DFT results

Co2Ru4Ni6Cu3 in C2/m
functional: HSE
remark: doubtful
energy relative to the composition-weighted average of Co2Ni2Cu and Ru2Ni2Cu in their P-3m1 forms: -54.63 meV atom⁻¹

Co5RuNi6Cu3 in P31m
functional: HSE
remark: doubtful
energy relative to the composition-weighted average of Co2Ni2Cu and Ru2Ni2Cu in their P-3m1 forms: -13.97 meV atom⁻¹